HISS run on V_O defect in amorphous In-Ga-Zn oxide, In/Ga/Zn = 2/1/1, N = 171 atoms, sample 8, E_F − E_CBM = 0, with respect to ½O2 (remark: a learned potential made the glass; not checked against measurements) finished: E_form,min + E_mig (long-range), charge +2 = 4.31 eV
LC-ωPBE-D3(BJ)/SMD//B3LYP-D4 run on the aqueous reaction CH3COOH + Hf(OH)3(OHf(OH)3) → Hf(OH)3(OC(O)(CH3)) + Hf(OH)4, undissociated molecules at 1 mol/L in pure water, no explicit solvent (remark: checked against only a few measurements) finished: Gibbs free energy change for the reaction at 25 °C = 3.9 kJ/mol
DFT-r2SCAN run on interstitial H in amorphous In-Ga-Zn-O with an In:Ga:Zn atomic ratio of 2:1:2, charge -1, hydroxyl O bonded to Zn at 1.91 and 2.03 Å and In at 2.28 Å, next O at 1.59 Å from H (remark: a learned potential made the glass; this method's wavenumbers just missed their lab check) finished: harmonic O-H stretching frequency = 2716 cm⁻¹, oxygen–hydrogen bond length = 1.017 angstrom, H Bader charge = 0.63 e
ωB97M-V/SMD//B3LYP-D4 run on the first transition state in the aqueous cleavage of the Hf-O bond of Hf(OH)3-OHf(OH)3 (a cluster model of HfO2) by HF2⁻, no further explicit waters, etchant at 1 mol/L, a path on which the metal first binds the new group; at this point: Hf-F forms and H transfer finished: Hf–O(leaving group) Wiberg bond index = 0.89, IAO-derived charge of the hafnium center = 1.82 e, IAO charge q(O) of the leaving atom = -0.87 e, Wiberg index for the partially formed Hf-F bond = 0.06
ωB97M(2) with measured sublimation enthalpies and rev-vdW-DF2's formation energy of the solid run on the reaction Cu(dmap)2(g) + 4 [AlH(CH3)2]2(g) → CuAl2(s) + 2 Al(dmap)(CH3)2(g) + 4 Al(CH3)3(g) + 4 H2(g), dmap: 1-dimethylamino-2-propoxide (remark: the same calculation in ωB97M-V missed its lab check) finished: ΔH_298K for the reaction = -2.74 eV
CCSD(T)//ωB97X-D3(BJ) run on gaseous V(vinyl)Cl3, name: trichloro(vinyl)vanadium (remark: not checked against measurements) finished: IE_ad (rearranged cation structure) = 8.79 eV
PBEsol on r²SCAN geometries run on Zn interstitial in a-AlN, for q = 0, averaged over cells with only the lowest-energy site of each counted (remark: not checked against measurements; a learned potential made the glass) finished: formation energy with μ_Zn = E(bulk Zn) = 1.23 eV, solution energy with a gas-phase Zn atom as reference = -0.36 eV
LAK on r²SCAN geometries run on silicon (space group Fd-3m) with a substitutional boron concentration of 1.5×10²¹ atoms/cm³ (3.12 at.%), neutral dopants in a periodic supercell, undoped r2SCAN lattice parameters, without SOC (remark: not checked against measurements) finished: Fermi-surface band velocity as a fraction of the undoped band's, corrected for folding by the dopant superlattice = 1, Fermi-surface spectral weight of the unfolded band = 99 %, B-projected weight of the band at E_F = 4.2 %, host band weight on the substitution site before doping (at the Fermi surface) = 3.1 %
DFT-PBEsol run on Mo in fcc Rh at the Σ = 11 symmetric tilt boundary, GB plane (113), rotation axis [1-10], solute concentration at the boundary of 1 atom/0.84 nm² (remark: only its sign in r2SCAN was checked against measurements) finished: Δ(2γ_int) per solute atom in the Rice-Wang model, solute at its most stable site on either fracture surface (negative = embrittling) = -0.06 eV
r²SCAN + spin-orbit coupling + Boltzmann transport with a constant relaxation time run on YMgAl (P-62m), r2SCAN structure (remark: the same calculation in r2SCAN missed its lab check on Hall coefficients for a constant mean free path; the mean Hall coefficient's sign depends on the scattering that is assumed; so anisotropic that a polycrystal's value can lie far from the mean) finished: ordinary R_H at 295 K (H ∥ a, low-field limit, negative if electron-like) = -13.1 ×10⁻¹⁰ m³/C, ordinary weak-field Hall coefficient at 295 K with the field along the c axis (negative for electron-like carriers) = 50.2 ×10⁻¹⁰ m³/C, directional mean of the ordinary Hall coefficient for ω_cτ ≪ 1 at 295 K (R_H < 0 for electrons) = 8.02 ×10⁻¹⁰ m³/C
DFT-HSE06 run on beta-Si3N4 (P63/m), Ti on Si's site next to a vacancy of N, charge -2, spin 1/2, on the N site with 3 Si at a mean 1.74 Å, about Cs symmetry, nucleus: Si with 4 N at 1.67 to 1.76 Å, 3.2 Å from the atom with the most spin, mean of 2 alike (remark: the isotropic part lacks core polarization) finished: Fermi-contact hyperfine coupling a for silicon-29 = -7.39 MHz, anisotropic ²⁹Si hyperfine constant b (A∥ = a + 2b) = -0.55 MHz
r²SCAN-D4//ωB97X-D3(BJ) run on product complex for the gas-phase abstraction reaction MoF5 + H → MoF4 + HF, triplet electronic state (remark: not checked against measurements) finished: enthalpy at 298 K with respect to the infinitely separated reactants = -176.9 kJ/mol
a collision-limit estimate on r²SCAN-D4//PBE0-D3(BJ) with Lindemann falloff run on gas-phase reaction Hacac → CH3C(O)CHC(CH2)OH + H, Hacac: acetylacetone (enol) (remark: not checked against measurements) finished: log k upper limit (base 10, k in s⁻¹) at 300 °C and 100 Pa N2 = -16.6
transition-state theory on rev-vdW-DF2//r²SCAN+rVV10 run on clean (0001) surface of ruthenium, reaction [C2H4S2]H* + Ru(EtCp)2 → [C2H4S2]Ru(EtCp)* + EtCpH (Ru(EtCp)2 = bis(ethylcyclopentadienyl)ruthenium) at a full inhibitor layer of 1,2-ethanedithiol (bound by ethanedithiol → C2H5S2* + ½ H2; 3.2 per nm²), 1.57 nm² slab cell, gas phase at 10 Pa (remark: not checked against measurements; other bonds change too; with estimated vibrations) finished: common logarithm of the net per-site reaction rate in s⁻¹ at 150 °C, competition from other reactions ignored = -14.9, common logarithm of the net per-site reaction rate in s⁻¹ at 250 °C, competition from other reactions ignored = -12.4, common logarithm of the net per-site reaction rate in s⁻¹ at 350 °C, competition from other reactions ignored = -10.6
r²SCAN ΔSCF run on Si, Cu interstitial, charge +1, atom: Si with 4 Si at 2.35 to 2.40 Å and 1 Cu at 2.41 Å, 2.4 Å from the defect (remark: such values missed their lab check; one k-point can split like atoms by about 0.3 eV; the frozen core may make Si's shifts 10 to 20% too large) finished: E_B(Si 2p) − E_B(Si 2p, perfect crystal) = 0.52 eV, initial-state contribution to the Si 2p core-level shift relative to the perfect crystal = 0.55 eV, screening contribution to the Si 2p binding-energy shift with respect to the pristine crystal = -0.03 eV
r²SCAN+rVV10 run on wurtzite ZnO with Ca on 8.33% of the cation sites, (0001) film at -2% biaxial strain, one quasi-random Zn44Ca4O48 cell finished: calculated density = 5.550 g/cc, effective polar phonon frequency perpendicular to the c axis = 411 cm⁻¹, effective polar phonon frequency parallel to c = 399 cm⁻¹
scalar-relativistic PBE0 run on Se + Rb system (two neutral atoms in free space), state: lowest found, energy reference: free atoms (remark: not checked against measurements) finished: interatomic potential energy U(r) at r = 2.2 Å = -0.163 eV, interatomic potential energy U(r) at r = 2.4 Å = -1.433 eV
HSE06 on r²SCAN geometries run on a-In–Ga–Zn–O with cation ratio In:Ga:Zn = 1:1:4, In atom (bonded to 6 O; 3.64 Å from the defect) at an O vacancy holding one H (charge +1; as H on metal; the missing O was bonded to 1 Ga and 2 Zn; nearest metals Zn at 1.9 Å, Ga at 1.9 Å, Zn at 2.3 Å, Zn at 3.5 Å and In at 3.6 Å) (remark: such values missed their lab check, which had only other elements; a learned potential made the glass) finished: ¹¹⁵In NQCC (C_Q) = -162 MHz
PBE0-D3(BJ)//ωB97X-D3(BJ) run on the gas-phase dissociative ionization e⁻ + GeEtCl2 → GeCl2⁺ + C2H5 + 2 e⁻ (remark: not checked against measurements) finished: thermodynamic energy threshold E_thr at 0 K = 11.22 eV
HSE06-D3(BJ)//r²SCAN+rVV10 run on otherwise H-saturated Si(110), reaction Ge2H6(g) → GeH3* + GeH3* (dissociative adsorption; GeH3 goes to the Si atom and GeH3 to the Ge atom) at two bonded surface atoms (bare Si and bare Ge), 1.25 nm² supercell (remark: r2SCAN+rVV10 missed its lab check on barriers) finished: energy barrier measured from the adsorbed state = 0.55 eV, saddle-point energy relative to the separated reactants = -0.12 eV, ΔE‡_overall, largest rise from any state to a subsequent one = 0.55 eV
RPBE//r²SCAN+rVV10 run on α-cristobalite SiO2(101) with 4.9 single silanols per nm², etch step (*NH)(*O)2SiF + HF(g) + H2O(g) → (*NH)(*O)SiF2 + *OH + H2O(g) (HF breaking the Si-O back bond, with H2O as the proton's relay; NH in place of one of the site's O neighbours), 1.63 nm² cell (remark: r2SCAN+rVV10 missed its lab check on barriers; a better way to the gas may need less) finished: overall barrier height (greatest energy of any state above any preceding one, desorption steps included) = 1.60 eV
r²SCAN ΔSCF on r²SCAN+rVV10 geometries run on hydroxylated hexagonal La2O3(0001) surface at a coverage of 10.0 OH nm⁻², surface O atom (bonded to H and 2 La, and to Mo of the adsorbate; donating an H bond to O; 0.3 Å below the adsorbate-free surface's top heavy atom) beside the adsorbed product of the step O-H* + MoO2Cl2 → O-MoO2Cl* + HCl, adsorption density 0.83 nm⁻² (remark: its lab check passed, but had no case like this; one of several forms of this termination; the surface is metastable, as it has a lower form; the product may have lower forms; a little less sure, as it converged slowly) finished: O 1s BE (vs. E_vac of the adsorbate-free surface, one-point calibration to experiment) = 535.28 eV
CCSD(T)//ωB97X-D3(BJ) run on ion-pair dissociation channel e⁻ + H2NCH2CH2NH2 → CH2NH2⁻ + CH2NH2⁺ + e⁻ (gas phase), parent molecule: ethylenediamine (remark: not checked against measurements) finished: thermodynamic energy threshold E_thr at 0 K = 9.95 eV
DFT (LDA) run on In-substituted wurtzite Al0.83Sc0.17N (16.7% cation-site substitution), stress-free, Al32Sc8In8N48 SQS supercell, one configuration (remark: the same calculation in HSE06 missed its lab check) finished: calculated E_gap (counting any defect levels) = 2.88 eV